BN [F-43m], Mg on B's site, charge +1, spin 1, about C3v symmetry, nucleus: Mg with 4 N at 1.82 to 1.85 Å, part of the defect, 1.85 Å from the atom with the most spin by DD-PBE0 on HSE06 geometries (remark: probably depends on the cell's size) => ²⁵Mg quadrupolar coupling constant C_Q -14.2 MHz, net spin within the atom's Voronoi cell 0.043 electrons
β-Ga2O3, magnesium–iron complex (MgGa–FeGa), charge +1, spin 3/2, on the Ga site with 6 O at a mean 2.00 Å and the Ga site with 6 O at a mean 2.00 Å, about C1 symmetry, nucleus: Mg with 6 O at 1.97 to 2.20 Å, part of the defect, 3.08 Å from the atom with the most spin by DD-PBE0 on HSE06 geometries (remark: the ground state is unsure; the sign means little, as η is near 1) => ²⁵Mg quadrupolar coupling constant C_Q 8.36 MHz
B1 MgO, gallium substituting for magnesium (GaMg), charge 0, spin 1/2, about Oh symmetry, nucleus: Mg with 6 O at 2.10 to 2.11 Å, 5.16 Å from the atom with the most spin, mean of 24 alike by r2SCAN on HSE06 geometries (remark: this charge is never the stable one) => ²⁵Mg quadrupolar coupling constant C_Q 0.17 MHz, net spin within the atom's Voronoi cell 0.001 electrons
monoclinic ZrO2 [P21/c], silicon–magnesium complex (SiZr–MgZr), charge -1, spin 1/2, about C1 symmetry, nucleus: Mg with 7 O at 2.04 to 2.42 Å, part of the defect, 4.79 Å from the atom with the most spin by PBEsol on HSE06 geometries (remark: this charge is never the stable one) => ²⁵Mg quadrupolar coupling constant C_Q 4.49 MHz, net spin within the atom's Voronoi cell 0.001 electrons
cubic diamond (C), magnesium–arsenic complex (MgC–AsC), charge 0, spin 1/2, about C3v symmetry, nucleus: Mg with 9 C at 1.82 to 2.19 Å and 1 As at 2.19 Å, part of the defect, 2.19 Å from the atom with the most spin by DD-PBE0 on HSE06 geometries => ²⁵Mg quadrupolar coupling constant C_Q 19.7 MHz, net spin within the atom's Voronoi cell 0.045 electrons
θ-Al2O3 [C2/m], magnesium–gallium complex (MgAl–GaAl), charge 0, spin 1/2, on the Al site with 4 O at a mean 1.77 Å and the Al site with 6 O at a mean 1.93 Å, about C1 symmetry, nucleus: Mg with 6 O at 1.96 to 2.13 Å, part of the defect, 2.13 Å from the atom with the most spin by PBEsol on HSE06 geometries (remark: HSE06, which gave the structure, may spread the hole too far) => ²⁵Mg quadrupolar coupling constant C_Q 6.03 MHz, net spin within the atom's Voronoi cell -0.003 electrons
baddeleyite-type HfO2, sulfur–magnesium complex (SO–MgHf), charge -1, spin 1/2, on the O site with 3 Hf at a mean 2.08 Å, about C1 symmetry, nucleus: Mg with 4 O at 1.95 to 2.21 Å and 1 S at 2.36 Å, part of the defect, 2.36 Å from the atom with the most spin by hybrid DFT (HSE06) (remark: this charge is never the stable one) => ²⁵Mg quadrupolar coupling constant C_Q -8.08 MHz, asymmetry parameter η 0.39, net spin within the atom's Voronoi cell 0.009 electrons, site-projected net spin of p character (PAW sphere) 0.001 electrons, d-projected spin magnetization within the atom's PAW sphere 0.001 electrons